First-principles data

## ScLiKBr$_5$ [C2/c]
r²SCAN+rVV10 results
average Bader volume of K: 22.9 Å3
average Bader volume of Li: 3.8 Å3
average Bader volume of Sc: 10.4 Å3
average Bader volume of Br: 40.9 Å3

## IrZr$_2$Ge$_2$ [C2/m]
DFT-r2SCAN results
ε′(633 nm): 7.8
ε$_2$ at 633 nm: 22

## PuBa$_4$S$_6$ [R-3c]
r²SCAN+rVV10 results
shortest Pu–S distance: 2.69 Å
shortest Ba–S distance: 3.11 Å

## Fe$_5$CrTi$_6$ [Immm]
DFT-r2SCAN results
average Bader volume of Ti: 10.3 Å3
average Bader volume of Cr: 15.8 Å3
average Bader volume of Fe: 17.2 Å3

## La3Au2Zn9 [Immm]
DFT-r2SCAN results
atomic volume: 19.5 A^3/atom

## ZnMg$_2$LaP$_3$ [P6$_3$/mmc]
DFT-r2SCAN results
modulus of rigidity (G): 39.3 GPa
tensile modulus: 98.8 GPa
Poisson's ratio: 0.26
D$_{calc}$: 3.61 g/cm^3
inverse volume compressibility: 67.9 GPa
universal anisotropy: 0.38

## Nb$_3$CuSe$_6$ [P6$_3$/mcm]
DFT-r2SCAN results
Bader partial charge averaged over Cu sites: 0.56 e
Bader partial charge averaged over Nb sites: 1.47 e
Bader partial charge averaged over Se sites: -0.83 e

## Ni$_3$Te$_2$ [C2/m]
r²SCAN+rVV10 results
bare conduction-electron plasma energy E$_p$: 4.67 eV
unscreened plasma energy (minimum over polarisation directions): 3.47 eV
lowest plasmon frequency: 17.67 eV
plasmonic quality factor −ε$_1$/ε$_2$ at 633 nm: 0.12
solar absorptance of an opaque sample: 44 %
luminous transmittance of a 10 nm thick film: 43 %